When silicon (111), monolayer hydrogen-terminated (one H per top Si atom), after 0.9 H per nm² are replaced by chlorine (1.15 nm² surface cell) is calculated with r2SCAN+rVV10, the mean Bader charge (added Cl bonded to 1 Si) is -0.78 e and the mean Cl-Si bond length (added Cl bonded to 1 Si) is 2.089 Å.
We ran r2SCAN on an O atom (bonded to 3 Ga; 2.48 Å from the defect) at interstitial H (charge -1; as H on metal; nearest metals Ga at 1.6 Å, Ga at 2.0 Å, Ga at 2.4 Å, In at 3.1 Å and Ga at 3.2 Å) in amorphous In-Ga oxide (In:Ga = 1:5) (remark: not checked against measurements; a learned potential made the glass; usually not the lowest form at this charge; without the cell's charged background, about 0.2 eV higher per unit of positive charge; with the core hole its sign may differ) and found that its initial-state O 1s binding-energy shift (relative to its element's mean in the defect-free film) is -0.38 eV and its initial-state O 1s binding-energy shift (relative to the same atom without the defect) is -0.27 eV.
We ran ωB97M-V//ωB97X-D3(BJ) on the gas-phase dissociative ionization e⁻ + GaH(NMe2)2 → Ga(NMe2)2⁺ + H + 2 e⁻ (remark: not checked against measurements) and found that its thermochemical threshold energy at 0 K is 9.70 eV.
When the gas-phase dissociation MoO2(OiPr) → MoO(OiPr) + O is calculated with PBE0-D3(BJ)//ωB97X-D3(BJ) (remark: not checked against measurements), the bond dissociation energy at 0 K is 6.16 eV.